{"compound": "Mo4 Ti4 V3", "space_group": "C2/m", "method": "DFT (r2SCAN)", "electron occupation of the 3d subshell per titanium atom": 2.9, "occupied Ti 3d band center relative to the Fermi level [eV]": -1.56, "electron occupation of the 3d subshell per vanadium atom": 3.9, "occupied V 3d band center relative to the Fermi level [eV]": -1.53, "electron occupation of the 4d subshell per molybdenum atom": 5.5, "occupied Mo 4d band center relative to the Fermi level [eV]": -2.06}
{"compound": "Fe1 Ge1 Mn1 V1", "space_group": "F-43m", "method": "DFT (r2SCAN)", "electron occupation of the 4s subshell per germanium atom": 1.3, "occupied Ge 4s band center relative to the Fermi level [eV]": -10.56, "electron occupation of the 4p subshell per germanium atom": 3.2, "occupied Ge 4p band center relative to the Fermi level [eV]": -4.90}
{"compound": "Eu1 I6 Pb2", "space_group": "R-3m", "method": "r2SCAN+rVV10", "electron occupation of the 5p subshell per iodine atom": 5.3, "I 5p-band center vs. VBM (occupied states) [eV]": -3.72}
{"compound": "lanthanum fluoride molybdate (LaMoO4F)", "space_group": "P21/c", "method": "DFT (r2SCAN)", "electron occupation of the 2p subshell per oxygen atom": 4.7, "O 2p-band center vs. VBM (occupied states) [eV]": -1.66, "electron occupation of the 2p subshell per fluorine atom": 5.5, "F 2p-band center vs. VBM (occupied states) [eV]": -1.97}
{"compound": "Cu3Ag", "space_group": "Cmcm", "method": "DFT (r2SCAN)", "electron occupation of the 3d subshell per copper atom": 9.8, "occupied Cu 3d band center relative to the Fermi level [eV]": -2.78, "electron occupation of the 4d subshell per silver atom": 9.8, "occupied Ag 4d band center relative to the Fermi level [eV]": -5.35}
{"compound": "In2 Pt2 Y1", "space_group": "P-3m1", "method": "DFT (r2SCAN)", "electron occupation of the 5p subshell per indium atom": 2.1, "occupied In 5p band center relative to the Fermi level [eV]": -3.23}
{"compound": "Fe1 O9 Se3", "space_group": "Cc", "method": "r2SCAN+U", "electron occupation of the 3d subshell per iron atom": 6.1, "Fe 3d-band center vs. VBM (occupied states) [eV]": -3.28, "electron occupation of the 4p subshell per selenium atom": 1.6, "Se 4p-band center vs. VBM (occupied states) [eV]": -6.62, "electron occupation of the 2p subshell per oxygen atom": 4.7, "O 2p-band center vs. VBM (occupied states) [eV]": -4.13}
{"compound": "Ti3Ni2Cu3", "space_group": "P-62m", "method": "DFT (r2SCAN)", "electron occupation of the 3d subshell per titanium atom": 3.0, "occupied Ti 3d band center relative to the Fermi level [eV]": -2.26, "electron occupation of the 3d subshell per nickel atom": 8.8, "occupied Ni 3d band center relative to the Fermi level [eV]": -2.85, "electron occupation of the 3d subshell per copper atom": 9.7, "occupied Cu 3d band center relative to the Fermi level [eV]": -3.29}
{"compound": "Cu1 La2 Rh4 Sb3", "space_group": "P-4m2", "method": "DFT (r2SCAN)", "electron occupation of the 5d subshell per lanthanum atom": 2.1, "occupied La 5d band center relative to the Fermi level [eV]": -2.51, "electron occupation of the 4f subshell per lanthanum atom": 0.2, "occupied La 4f band center relative to the Fermi level [eV]": -1.81, "electron occupation of the 4d subshell per rhodium atom": 8.5, "occupied Rh 4d band center relative to the Fermi level [eV]": -2.59}
{"compound": "Au2 Cs2 Te4 U1", "space_group": "C2/m", "method": "r2SCAN+rVV10", "electron occupation of the 5p subshell per cesium atom": 6.0, "occupied Cs 5p band center relative to the Fermi level [eV]": -9.00, "electron occupation of the 5d subshell per gold atom": 9.7, "occupied Au 5d band center relative to the Fermi level [eV]": -4.32, "electron occupation of the 6d subshell per uranium atom": 2.5, "electron occupation of the 5f subshell per uranium atom": 3.0}
{"compound": "Sc3MnRh4", "space_group": "R-3m", "method": "DFT (r2SCAN)", "electron occupation of the 3d subshell per scandium atom": 1.8, "occupied Sc 3d band center relative to the Fermi level [eV]": -2.63, "electron occupation of the 3d subshell per manganese atom": 5.4, "occupied Mn 3d band center relative to the Fermi level [eV]": -3.00, "electron occupation of the 4d subshell per rhodium atom": 8.5, "occupied Rh 4d band center relative to the Fermi level [eV]": -2.68}
{"compound": "C4H7KO6", "space_group": "Cc", "method": "r2SCAN+rVV10", "electron occupation of the 3p subshell per potassium atom": 6.0, "K 3p-band center vs. VBM (occupied states) [eV]": -10.80, "electron occupation of the 1s subshell per hydrogen atom": 0.5, "H 1s-band center vs. VBM (occupied states) [eV]": -5.79, "electron occupation of the 2p subshell per carbon atom": 2.3, "C 2p-band center vs. VBM (occupied states) [eV]": -5.15}
{"compound": "Ag3 Al1 Ca2", "space_group": "Fmmm", "method": "DFT (r2SCAN)", "electron occupation of the 4d subshell per silver atom": 9.9, "occupied Ag 4d band center relative to the Fermi level [eV]": -4.96, "electron occupation of the 3p subshell per aluminum atom": 3.0, "occupied Al 3p band center relative to the Fermi level [eV]": -1.87}
{"compound": "C6H8Cl2N2Pt", "space_group": "P2/c", "method": "r2SCAN+rVV10", "electron occupation of the 2p subshell per nitrogen atom": 3.8, "N 2p-band center vs. VBM (occupied states) [eV]": -8.18, "electron occupation of the 1s subshell per hydrogen atom": 0.5, "H 1s-band center vs. VBM (occupied states) [eV]": -7.68, "electron occupation of the 5d subshell per platinum atom": 8.5, "Pt 5d-band center vs. VBM (occupied states) [eV]": -2.78}
{"compound": "BaSrMgAsP", "space_group": "Cmc21", "method": "r2SCAN+rVV10", "electron occupation of the 3p subshell per phosphorus atom": 5.0, "P 3p-band center vs. VBM (occupied states) [eV]": -1.43}
{"compound": "Ba4 Cu1 Ir2 Zn1", "space_group": "P-6m2", "method": "r2SCAN+rVV10", "electron occupation of the 3d subshell per zinc atom": 10, "occupied Zn 3d band center relative to the Fermi level [eV]": -7.37}
{"compound": "Gd2 I2 Pb1", "space_group": "P-3m1", "method": "r2SCAN+rVV10", "electron occupation of the 6s subshell per lead atom": 1.4, "Pb 6s-band center vs. VBM (occupied states) [eV]": -8.36, "electron occupation of the 6p subshell per lead atom": 3.2, "Pb 6p-band center vs. VBM (occupied states) [eV]": -1.27, "electron occupation of the 5d subshell per gadolinium atom": 1.9, "electron occupation of the 4f subshell per gadolinium atom": 7.1}
{"compound": "Ir2 Zn1", "space_group": "C2/m", "method": "DFT (r2SCAN)", "electron occupation of the 5d subshell per iridium atom": 8.1, "occupied Ir 5d band center relative to the Fermi level [eV]": -3.54, "electron occupation of the 3d subshell per zinc atom": 10, "occupied Zn 3d band center relative to the Fermi level [eV]": -7.46}
{"compound": "Cs2 F6 Rb1 Ti1", "space_group": "P-1", "method": "r2SCAN+U", "electron occupation of the 5p subshell per cesium atom": 6.0, "Cs 5p-band center vs. VBM (occupied states) [eV]": -9.28, "electron occupation of the 4p subshell per rubidium atom": 6.0, "Rb 4p-band center vs. VBM (occupied states) [eV]": -11.36, "electron occupation of the 3d subshell per titanium atom": 2.0, "Ti 3d-band center vs. VBM (occupied states) [eV]": -3.65}
{"compound": "CaSiP2", "space_group": "C2/c", "method": "DFT (r2SCAN)", "electron occupation of the 3p subshell per silicon atom": 2.5, "electron occupation of the 3p subshell per phosphorus atom": 4.2, "P 3p-band center vs. VBM (occupied states) [eV]": -2.48}
{"compound": "Br3 Cs2 Tl1", "space_group": "C2/m", "method": "r2SCAN+rVV10", "electron occupation of the 5p subshell per cesium atom": 6.0, "Cs 5p-band center vs. VBM (occupied states) [eV]": -6.93, "electron occupation of the 6s subshell per thallium atom": 2.0, "Tl 6s-band center vs. VBM (occupied states) [eV]": -3.24, "electron occupation of the 6p subshell per thallium atom": 0.8, "electron occupation of the 4p subshell per bromine atom": 5.7}
{"compound": "C22H24O8", "space_group": "P-1", "method": "r2SCAN+rVV10", "electron occupation of the 2p subshell per carbon atom": 2.6, "C 2p-band center vs. VBM (occupied states) [eV]": -5.53, "electron occupation of the 1s subshell per hydrogen atom": 0.6, "H 1s-band center vs. VBM (occupied states) [eV]": -5.93, "electron occupation of the 2p subshell per oxygen atom": 4.3, "O 2p-band center vs. VBM (occupied states) [eV]": -5.03}
{"compound": "Pt5Zn2Sn", "space_group": "Pbam", "method": "DFT (r2SCAN)", "electron occupation of the 5p subshell per tin atom": 2.9, "occupied Sn 5p band center relative to the Fermi level [eV]": -4.77}
{"compound": "P6 Sn2 Sr5", "space_group": "Pbam", "method": "r2SCAN+rVV10", "electron occupation of the 5s subshell per tin atom": 1.3, "Sn 5s-band center vs. VBM (occupied states) [eV]": -8.28, "electron occupation of the 5p subshell per tin atom": 2.4, "electron occupation of the 3p subshell per phosphorus atom": 4.4, "P 3p-band center vs. VBM (occupied states) [eV]": -1.86}